Compound, Space group, Case, Method, Remark, Result
geikielite (MgTiO3), R-3, "(0001) surface, 18.7 Å film", r2SCAN meta-GGA, -, valence band maximum below the vacuum level 4.5 eV
KSr₂AsI₂, "P-6m2, No. 187", "(11-20) surface plane, d_slab = 9.0 Å", PET-MAD-S 1.6 (machine-learned potential), -, surface energy per unit area 0.4 J/m^2
Ga3PAsSb, P3m1, "(11-20) surface, 8.2 Å film", DFT (PBE), -, valence band maximum below the vacuum level 4.9 eV
potassium aluminum tetrafluoride, -, "thin (100)-oriented layer, about 7 Å thick, orientation given in the ordered crystal's axes, with bromine in place of the outermost fluorine", HSEsol, -, electron affinity (EA) 2.2 eV
TiTaGe₂Si₂, "C2, No. 5", "(100) surface plane, d_slab = 4.3 Å", WC, doubtful: it includes the strain energy of another functional's geometry, surface energy per unit area 1.6 J/m^2
α-nickel monosulfide, "P6₃/mmc, No. 194", "(10-10) surface plane, d_slab = 5.9 Å", vdW-DF-C09, -, surface energy per unit area 0.9 J/m^2
alpha-titanium, "P6₃/mmc, No. 194", "(0001) surface plane, d_slab = 13.7 Å", DFT (PBEsol), -, average distance from each atom to its closest neighbor 2.753 Å; film thickness t from the outermost nuclear positions 11.27 Å; shortest nearest-neighbor distance 2.719 Å
GaAl2As3, I-4m2, "(100) surface, 8.0 Å film", r²SCAN+D3(BJ), -, electron affinity (EA) 4.1 eV
Sn₃Si₃CGe₅, "P3m1, No. 156", -, DFT (PBEsol), -, lattice parameter a 3.988 Å; c 19.77 Å
HfNbZrTiO₈, "I-4, No. 82", -, DFT (PBE), doubtful, electronic DOS in a window of about ±0.4 eV centered on the Fermi energy 0.347 states/eV per atom; spin polarization near the Fermi level 29.43 %; maximum spin magnetic moment on a single atom 0.397 Bohr magnetons
Ge₅SSe₂Te₂, "Cm, No. 8", "(010) surface plane, d_slab = 8.0 Å", DFT (PBEsol), -, theoretical band gap 0.5 eV
Ta₂AsP, "Imm2, No. 44", -, DFT (PBEsol), -, volume per atom 16 Å3/atom
Au₄N₃F₃, "C2, No. 5", -, DFT (PBE), doubtful: the gap is so narrow that the bands may be crossed or inverted, theoretical band gap 0.1 eV
Cu2O, Pn-3m, "neutral O vacancy, 24-atom cell", r2SCAN meta-GGA, -, average nearest-neighbor outward relaxation at the defect site -0.330 Å; maximum host-atom displacement Δr_max 0.330 Å
GaAlS₃, "Cc, No. 9", "(010) surface plane, d_slab = 6.4 Å", PET-MAD-S 1.6 (machine-learned potential), -, surface energy per unit area 0.5 J/m^2
Ru, -, "(0001) film, about 9 Å thick, with Pt for the outermost Ru", DFT-LDA, -, electronic DOS in a window of about ±0.2 eV centered on the Fermi energy 0.983 states/eV per atom
VNbO₄, "Imm2, No. 44", "(100) surface plane, d_slab = 7.9 Å", HSE06+D3(BJ), -, maximum spin magnetic moment on a single atom 1.393 Bohr magnetons
tantalum(V) nitride, -, "thin (001)-oriented layer, roughly 10 Å in thickness, outermost Ta sites occupied by Nb", DFT (PBEsol), -, average distance from each atom to its closest neighbor 1.949 Å; distance between the outermost atomic planes 8.923 Å; separation between a replacement atom and the closest atom in the rest of the thin film 1.808 Å
In₂AlGaS₆, "P1, No. 1", -, r2SCAN meta-GGA, -, formation enthalpy -0.9 eV/atom
BaHg, "Pm-3m, No. 221", "(110) surface plane, d_slab = 8.7 Å", r2SCAN meta-GGA, -, electronic DOS in a window of about ±0.2 eV centered on the Fermi energy 0.836 states/eV per atom
epsilon-lutetium(III) sulfide, -, "(0001) surface plane, d_slab = 6.0 Å", DFT-LDA, -, electron affinity (EA) 3.2 eV
Si₃C, "Imm2, No. 44", "B replacing Si (BSi) (site 1 of 3), 1.85% B doping", DFT (PBEsol), -, electronic DOS in a window of about ±0.4 eV centered on the Fermi energy 0.140 states/eV per atom
MnP-type platinum silicide, -, "(010) surface plane, d_slab = 9.0 Å", PET-MAD-S 1.6 (machine-learned potential), -, surface energy per unit area 1.6 J/m^2
NaPt₃B, "P6/mmm, No. 191", "Se replacing B (SeB), 16.7% Se doping", r2SCAN meta-GGA, -, lattice parameter a 5.656 Å; c 5.588 Å; mean distance between the dopant and its 6 nearest neighbours 2.359 Å; lattice volume change on a per-atom basis 4.785 %